First-principles data

r2SCAN+rVV10 gives monoclinic LiPH₃Cl [#7] a net spin moment of 0.00 Bohr magnetons per atom.
r2SCAN+rVV10 predicts that monoclinic Al₂TiO₅ [#9] has a net spin moment of 0.00 Bohr magnetons per atom.
DFT (PBE) gives orthorhombic W₃BP₂ [#38] a net spin moment of 0.00 Bohr magnetons per atom.
r2SCAN+rVV10 predicts that monoclinic Rb₂Te₂ [#10] has a net spin moment of 0.00 Bohr magnetons per atom.
DFT (r2SCAN) gives monoclinic Li₂CoCrS₄ [#12] a net spin moment of 0.00 Bohr magnetons per atom.
DFT (PBE) predicts that triclinic Hg₂B₆O₁₁ [#1] has a net spin moment of 0.00 Bohr magnetons per atom.
DFT (r2SCAN) predicts that orthorhombic MgCuAs [#25] has a net spin moment of 0.00 Bohr magnetons per atom.
DFT (PBE) predicts that tetragonal Rb₄OBr₂ [#139] has a net spin moment of 0.00 Bohr magnetons per atom.
r2SCAN+rVV10 predicts that tetragonal Mn₂WO₆ [#136] has a net spin moment of 0.00 Bohr magnetons per atom.
DFT (r2SCAN) gives rhombohedral MgCuAgBe₃ [#160] a net spin moment of 0.00 Bohr magnetons per atom.
DFT (PBE) gives monoclinic Ag₂CuMnO₄ [#10] a net spin moment of 0.00 Bohr magnetons per atom.
r2SCAN+rVV10 gives orthorhombic SrCa₂Br₆ [#60] a net spin moment of 0.00 Bohr magnetons per atom.
HSEsol predicts that CsLiHgCl4 [I222] has a net spin moment of 0.00 Bohr magnetons per atom.
optB86b-vdW predicts that trigonal Bi₄CdSe₇ [#164] has a net spin moment of 0.00 Bohr magnetons per atom.
DFT (r2SCAN) gives orthorhombic SrHfO₃ [#62] a net spin moment of 0.00 Bohr magnetons per atom.
DFT (r2SCAN) predicts that rhombohedral Sc₂W₃O₁₂ [#155] has a net spin moment of 0.00 Bohr magnetons per atom.
r2SCAN+rVV10 gives orthorhombic NbCl₂F₂ [#71] a net spin moment of 0.00 Bohr magnetons per atom.
DFT (PBE) gives SrLuCuS3 [Cmcm] a net spin moment of 0.00 Bohr magnetons per atom.
DFT (r2SCAN) predicts that Li2TlBi [Fm-3m] has a net spin moment of 0.00 Bohr magnetons per atom.
DFT (r2SCAN) gives Hf2Ta2O9 [P2/c] a net spin moment of 0.00 Bohr magnetons per atom.
r2SCAN+rVV10 predicts that monoclinic RbRu₂O₄F₃ [#8] has a net spin moment of 0.00 Bohr magnetons per atom.
hybrid DFT (HSE06) predicts that elpasolite Rb₂NaYbF₆ has a net spin moment of 0.10 Bohr magnetons per atom.
r2SCAN+rVV10 predicts that rhombohedral Hf₄As₂Te₃ [#160] has a net spin moment of 0.00 Bohr magnetons per atom.
DFT (PBE) predicts that rhombohedral YIn₃Cl₆ [#146] has a net spin moment of 0.00 Bohr magnetons per atom.